Calculated properties

Calculations on a free-standing 0.68 nm thick (100) film of hafnium(III) nitride (HfN) [Fm-3m] (3 atomic layers) with RPBE on rescaled r2SCAN geometries (remark: this method missed its lab check on elements' work functions) yield a work function Φ of 2.17 eV.

With ωB97X-D3(BJ), we obtain for the protolytic elimination of CH4 from In(CH3)2(OH) + H2O to form In(CH3)(OH)2 in the gas phase a ΔS‡(298 K, 1 bar) relative to separated reactants on the singlet surface of -149.2 J/(mol K) and a vibrational zero-point component of Δ‡H on the singlet PES referenced to the separated reactants of -2.6 kJ mol⁻¹.

Calculations on the reaction Ti-O + HBr → Ti-Br + H-O of one molecule with one Ti-O bond in TiO2 (amorphous) (mean over 2 typical bonds) with rev-vdW-DF2 on r2SCAN+rVV10 geometries (remark: the same calculation in r2SCAN+rVV10 missed its lab check on reaction energies; a learned potential made the glass; the search is unsure in glasses with a metal; many such bonds gave no path; at some sites the attacked bond doesn't fully break) yield a Δ_rE relative to the infinitely separated molecule and glass, negative if exoergic of 1.82 eV.

With GGA-PBEsol, we obtain for a kink in the step along [-111] on the (211) surface of molybdenum (Mo) [Im-3m] (unreconstructed, from the vicinal (15 5 8) surface with kinks 8.1 Å apart and terraces 10.6 Å wide, for the Mo atom with 11 neighbours within 3.25 Å) a displacement u_⊥ from the bulk lattice site (normal to the vicinal plane, positive outwards) of -0.04 Å, a mean bond strain with respect to the bulk crystal of -1.1 % and an occupied d-band center relative to the Fermi level of -2.36 eV.

With RPBE on r2SCAN geometries, we obtain for Pt_i diffusion in hafnium diboride (HfB2) [P6/mmm] (remark: not checked against measurements) an E_m in the (001) plane of 4.59 eV, an upper-bound activation energy for migration in three dimensions of 4.78 eV, an energy of the true interstitial relative to the lowest-energy configuration, in which it occupies a host site of 4.22 eV and an activation energy for migration as a true interstitial, with no stop on a host atom's site of 0.37 eV.

With r²SCAN, we obtain for O on Si's site at the perfect 60° dislocation in elemental silicon (Si) [Fd-3m] (Burgers vector 1/2⟨110⟩, line along ⟨110⟩, glide plane (111), core structure: glide set, with a 5/7 ring and its core atoms paired along the line, one defect per 15.4 Å of line) a distance between O and its closest neighboring atom at the core, charge 0 of 1.67 Å, a net atomic charge of O at the dislocation core from Löwdin population analysis, charge state 0 of -0.78 e, a distance from the dislocation core center to the most stable site, q = 0 of 3.1 Å and an excess Voronoi cell volume in the defect-free core at its preferred segregation site (charge state 0) of -0.3 %.

With RPBE on rescaled rev-vdW-DF2 geometries, we obtain for outward diffusion of S at the Al/Ru-terminated RuAl(110) surface (1.3 S atoms/nm², from its most stable site 2.15 to 4.3 Å deep to that up to 2.15 Å deep) (remark: not checked against measurements; metastable, as a structure with a displaced host atom lies lower; the saddle leads to a state with a displaced host atom; not the effective barrier, as the route passes a lower minimum that would trap the atom) a saddle-point energy relative to the initial site, ZPE not included of 0.73 eV.

With optB88-vdW//rev-vdW-DF2, we obtain for the reaction Al(C2H5)(Cp)* → Al(Cp)* + C2H5* on Al-terminated Ni2Al3(10-11) (remark: this method puts whole depositions too far uphill; an adsorbate's ring lies on the surface, and has nearly left its metal) an energy change of the surface reaction, each species adsorbed on its own of -0.09 eV.

Calculations on solid Ga(C7H14NOS)3 (C7H14NOS has SMILES CC(C)N(C(=O)[S-])C(C)C) (molecular crystal, space group P-1, 2 formula units per primitive cell, hypothetical packing copied from the In analogue) with r2SCAN+rVV10//rev-vdW-DF2 (remark: the same calculation in rev-vdW-DF2 missed its lab check on differences between like compounds; melting and decomposition are ignored; the molecule's bonding changes as it leaves the crystal) yield a log₁₀(P_sat/Pa) at 25 °C of -9.7, a log₁₀(P_sat/Pa) at 175 °C of 0.3, a log₁₀(P_sat/Pa) at 225 °C of 2.3, a log₁₀(P_sat/Pa) at 275 °C of 4.0 and a sublimation temperature T_sub at a vapour pressure of 1 mmHg of 492 K.

Calculations on the wet-etch step in which aqueous F⁻ breaks the Hf-O bond of the HfO2 cluster model Hf(OH)3-OHf(OH)3 (3 further explicit waters, etchant at 1 mol/L, a path on which the metal first binds the new group) with PBE0-D3(BJ)/SMD//B3LYP-D4 (remark: this method missed its lab check; the metal has fewer neighbors than in many solids, so may react far more easily than its film; the metal may hold too few waters; ωB97M-V's barriers on metals are below measured ones; forms with a further bridge, which can be much lower, were left out) yield a Δ‡G at 25 °C (greatest increase from the reactants or any preceding local minimum) of 52.9 kJ mol⁻¹ and a base-10 logarithm of the per-bond Eyring rate in s⁻¹ at 25 °C and an etchant concentration of 1 mol L⁻¹ of 3.5.

With r2SCAN+rVV10, we obtain for the reaction B-N + HBr → B-Br + H-N of one molecule with one B-N bond in SiBCN glass (H atomic fraction 8%, model stoichiometry Si28B24N54C8H10) (at one 1.45 Å bond picked for a low transition state, with the attacked B bonded to 3 N, and the leaving N to 1 H and 2 B at angles of 104° and 118° to the bond) (remark: this method missed its lab check on reaction energies; the glass is a bond-switching model; this glass's gap and easiest reactions may be those of defects; the molecule splits at another bond first; the attacked bond doesn't fully break) a Δ_rE relative to the infinitely separated molecule and glass, negative if exoergic of -1.61 eV.

Calculations on a Zn atom (bonded to 4 O; 3.15 Å from the defect) at interstitial H (charge -1; as H on metal; nearest metals Zn at 1.6 Å, Zn at 1.7 Å, Zn at 2.9 Å, Zn at 3.1 Å and Ga at 3.2 Å) in a-GaZnO (Ga:Zn = 1:2) with r²SCAN (remark: not checked against measurements; a learned potential made the glass; usually not the lowest form at this charge; without the cell's charged background, about 0.2 eV higher per unit of positive charge; with the core hole its sign may differ) yield an initial-state zinc 1s core-electron binding energy minus its mean value in the film without defects of 0.03 eV and an initial-state chemical shift of the Zn 1s XPS binding energy from the same atom's defect-free value of 0.06 eV.

Calculations on the reaction HBr(g) → HBr(surface, split or whole) on initially bare Cu2O(111), after adsorbing 4.8 HBr per nm² (1.24 nm² cell) with r2SCAN+rVV10 (remark: not checked against measurements; a rebuilt layer, which a real surface needn't reach) yield a mean energy of reaction for building up this coverage from zero of -2.01 eV and a mean reaction energy between 2.4 nm⁻² and this coverage of -1.71 eV.

Calculations on thermal ALD of MoSi2 on Mo/Si-terminated tetragonal MoSi2(110) from MoF6, then SiCl4, then H2 (doses: 10 Pa for 2 s then 100 Pa for 10 s then 100 Pa for 10 s, with 5 s purges) with a mean-field microkinetic model on rev-vdW-DF2 (worse than guessing on published processes) (remark: this model missed its lab check; saturation is unsure, as dense layers rebuild the surface; no growth of MoSi2; that may be false, as this functional puts deposition too far uphill) yield a net Mo atom uptake per ALD cycle at 100 °C of 0.00 atoms/nm², a net Si atom uptake per ALD cycle at 100 °C of 0.00 atoms/nm², a net Mo atom uptake per ALD cycle at 200 °C of 0.00 atoms/nm², a net Si atom uptake per ALD cycle at 200 °C of 0.00 atoms/nm², a net Mo atom uptake per ALD cycle at 300 °C of 0.00 atoms/nm² and a net Si atom uptake per ALD cycle at 300 °C of 0.00 atoms/nm².

With HSE06, we obtain for the (Y_Hf + Y_Zr) complex in ordered Hf0.5Zr0.5O2 [Pc] (polar orthorhombic phase, Hf and Zr in alternate (001) planes, charge -1, spin 1/2, about C1 symmetry, nucleus: O with 1 Hf at 2.06 Å, 1 Zr at 2.11 Å and 2 Y at 2.20 to 2.98 Å, 2.66 Å from the atom with the most spin) (remark: this charge is never the stable one) a local p-channel spin population (PAW-sphere projection) of 0.049 electrons.

With ωB97M-V/SMD//B3LYP-D4, we obtain for the Ge(SiH3)(OH)2-SiH3 + HO2⁻ reaction in aqueous solution (Ge–Si bond oxidation, SiGe cluster model) (2 further explicit waters, etchant at 1 mol/L, multistep oxidation) (remark: this method missed its lab check; ωB97M-V's barriers for Ge and SiGe are far above those from measured etch rates) an overall free-energy barrier ΔG‡ (25 °C, largest climb from the reactants or any earlier minimum, even an off-pathway one) of 58.9 kJ mol⁻¹, a base-10 logarithm of the per-bond Eyring rate in s⁻¹ at 25 °C and an etchant concentration of 1 mol L⁻¹ of 2.5 and a log k_2 (Eyring, per bond, k_2 in M⁻¹ s⁻¹, 25 °C, infinite dilution) of 8.0.

With r²SCAN, we obtain for an O atom (bonded to 2 In and 2 Ga; to 2 Ga and 1 Zn without the defect; 2.22 Å from the defect) at an O vacancy with one H 3.3 Å away (charge -1; as H on metal; the missing O was bonded to 2 Ga and 1 Zn; the metals nearest to the vacant site are Ga at 1.6 Å, In at 2.0 Å, Ga at 2.2 Å, Zn at 3.3 Å and In at 3.7 Å) in amorphous In-Ga-Zn-O (In:Ga:Zn = 10:1:1) (remark: such values missed their lab check; a learned potential made the glass; it may ionize in a larger cell; metals trap two of the electrons, and in HSE06 such forms are almost never as stable as charge +1; includes a lasting rearrangement of the glass) a nuclear quadrupole coupling constant C_Q of ¹⁷O of 3.97 MHz and an EFG tensor asymmetry of 0.27.

Calculations on the gas-phase ligand exchange Ga(CH3)F2 + Al(CH3)3 → Ga(CH3)2F + Al(CH3)2F with r2SCAN-D4//ωB97X-D3(BJ) (remark: not checked against measurements) yield a 298 K reaction enthalpy of -97.7 kJ mol⁻¹.

With harmonic transition-state theory on rev-vdW-DF2, we obtain for Ni(CH2CHCH2)2* → Ni(CH2CHCH2)(CH2CHCH)* + H* on Si-terminated NiSi2(111) with 7.8 H nm⁻² preadsorbed (1.15 nm² cell) (remark: this method missed its lab check on clean surfaces' barriers; the layer rearranges into a higher form than its reference, and a lower one may exist; the barrier may be too high, as the path starts above the reactants' lowest state; may be too fast, as any rise to the separated fragments isn't counted) a log10 k_f(200 °C) in s⁻¹ of -3.8, a log10 k_f(300 °C) in s⁻¹ of -0.9 and a log10 k_f(400 °C) in s⁻¹ of 1.2.

Calculations on the As_Sn defect in rutile tin(IV) oxide [P4_2/mnm] (charge +1) with PBEsol (partly with r2SCAN force constants) + T-matrix (remark: not checked against measurements; the defect's scattering is probably a little low; a charged defect's resonance can depend on the cell's size) yield a first (lowest) phonon-scattering resonance frequency, from phase shifts, whether sharp or broad of 4.5 THz.

Calculations on SiH4 adsorbed on the CH3-precovered Si-terminated NbSi2(10-12) surface (7.8 CH3/nm²) (1.53 nm² cell) with optB88-vdW//rev-vdW-DF2 (remark: the same calculation in rev-vdW-DF2 missed its lab check on clean surfaces; the surface itself rearranges; the layer rearranges into a higher form than its reference, and a lower one may exist; may include a further rebuilding of the surface) yield an adsorption energy, with more negative values meaning stronger binding of -0.05 eV.

With HSE06 on r2SCAN geometries, we obtain for a Ga atom (bonded to 4 O; 3.06 Å from the defect) at an O vacancy with one H 2.3 Å away (charge -1; as H on metal; the missing O was bonded to 2 In and 2 Ga; the metals nearest to the vacant site are In at 1.8 Å, Ga at 2.2 Å, In at 2.4 Å, Ga at 2.4 Å and In at 2.8 Å) in amorphous In-Ga-Zn-O (In:Ga:Zn = 3:2:1) (remark: such values missed their lab check; a learned potential made the glass; metals trap two of the electrons, and in HSE06 such forms are almost never as stable as charge +1) a nuclear quadrupole coupling constant C_Q of ⁷¹Ga of 24.8 MHz.

With r2SCAN+rVV10, we obtain for the reaction Ge-Se + NH3 → Ge-NH2 + H-Se of one molecule with one Ge-Se bond in GeSe (amorphous) (at one 2.5 Å bond picked for a low transition state, with the attacked Ge bonded to 2 Se, and the leaving Se to 2 Ge at an angle of 93° to the bond) (remark: barely checked against measurements; a learned potential made the glass; probably about 0.2 eV too low, to judge by coupled cluster on molecules; the attacked bond doesn't fully break) a saddle-point energy (isolated molecule + pristine glass taken as zero) of 1.25 eV and an activation energy relative to the molecule's lowest-energy state next to the bond of 1.81 eV.

Calculations on Os on Al's site in wurtzite AlN [P63mc] (charge -2, spin 3/2, about C3v symmetry, nucleus: N with 4 Al at 1.87 to 1.91 Å, 3.51 Å from the atom with the most spin, mean of 6 alike) with HSE06 yield a principal component of A(¹⁴N) with the smallest absolute value of 1.23 MHz, a ¹⁴N principal hyperfine coupling constant (middle by magnitude) of 1.27 MHz, a largest-magnitude principal value of the ¹⁴N hyperfine tensor of 2.12 MHz and a core polarisation term of the ¹⁴N isotropic HFCC of -0.17 MHz.

With r2SCAN + transition-state theory, we obtain for an O vacancy holding one H in amorphous Sn-Zn oxide (Sn:Zn = 1:2) (mean over sites) (remark: a learned potential made the glass; not checked against measurements) a log10(k/s⁻¹) of the lowest-barrier metal-to-metal H hop at 100 °C, q = +1 of -9.9, a log10(k/s⁻¹) of the lowest-barrier metal-to-metal H hop at 250 °C, q = +1 of -3.2 and a log10(k/s⁻¹) of the lowest-barrier metal-to-metal H hop at 400 °C, q = +1 of 0.5.

Calculations on AlCl3(ads) → AlCl2(ads) + Cl(ads) on Ir(111) at an AlCl precoverage of 4.8 nm⁻² (1.03 nm² cell) with optB88-vdW//rev-vdW-DF2 (remark: this method puts whole depositions too far uphill; an adsorbed state may be short-lived) yield an energy change of the surface reaction, each species adsorbed on its own of 0.16 eV.

With r2SCAN with HSE06 band edges, we obtain for the Rh_La defect in rhombohedral lanthanum aluminium oxide (in the growth that favours it most, with chemical potentials relative to the elements of -0.69 eV for Rh and -8.14 eV for La) (remark: an unsure finite-size correction; not checked against measurements) a formation energy at the VBM for charge state -4 of 19.35 eV.

With r²SCAN, we obtain for the oxygen vacancy with an added hydrogen atom near the interface of SiO2 deposited on GaN(1-100) (0.7 Å into the amorphous SiO2 from interface 1) (remark: one site in one model; not checked against measurements) an energy gain on capture of a free H atom (positive if bound) without change of the charge state +1 of 3.57 eV, a binding energy (BE) relative to gas-phase atomic H (E_F − E_VBM = 0 in GaN, positive means bound) of 3.57 eV, an energy released on binding a free H atom with the Fermi level in the middle of the GaN band gap of 3.05 eV and a binding energy with respect to free atomic hydrogen for a Fermi level at the GaN conduction-band edge (positive means favourable) of 1.87 eV.

Calculations on an ordered monolayer of the thiol C12H10S (R-SH → RS* + ½ H2, R = biphenyl-4-yl) on bare Ta(110) (4.35 molecules per nm², 2 per cell) with rev-vdW-DF2 (remark: not checked against measurements) yield a reaction energy per molecule relative to the uncoated surface and gas-phase molecules (negative = favorable) of -3.38 eV, a reaction energy per unit area relative to the uncoated surface and gas-phase molecules (negative = favorable) of -14.7 eV/nm² and a work function Φ of the uncoated substrate of 4.98 eV.

With ωB97M-V//ωB97X-D3(BJ), we obtain for gaseous HfCl2(NH3) (name: amminedichlorohafnium) (remark: spin-contaminated) an energy change of the anion on relaxation from the neutral geometry (anion consists of weakly bound fragments) of -0.09 eV.

Calculations on a surface O atom (bonded to 2 Hf, and to Hf of the adsorbate; 0.5 Å below the adsorbate-free surface's top heavy atom) beside reacted HfCl4 (split into Cl3Hf (on Hf and O) and Cl (on Hf)) on clean amorphous HfO2 surface (coverage 0.84 per nm²) with r2SCAN ΔSCF on r2SCAN+rVV10 geometries (remark: its lab check passed, but had no case like this; one small patch, and a learned potential made the glass; other products may be lower) yield a BE(O 1s) relative to E_vac of the surface prior to adsorption (single-line experimental calibration) of 536.00 eV, an O 1s core-level shift with respect to the substrate line of 0.40 eV, an initial-state term of ΔE_B(O 1s) relative to the substrate line of 0.34 eV and a ΔBE_final(O 1s) vs. substrate peak of 0.06 eV.

With RPBE+D4, we obtain for interfacial Al in the Rh(111)/two-layer graphene coincidence supercell (one solute atom per 0.81 nm², matched at 13:16 surface cells, rotated by 13.9°, graphene strained by -1.6% and -1.6%) (remark: not checked against measurements; an idealized interface, with no sites tried inside the graphene; its dispersion energy is unsure; its electronic state is unsure) a solute segregation energy to the lowest-energy site from a substitutional site in bulk Rh (negative if bound) of -0.32 eV.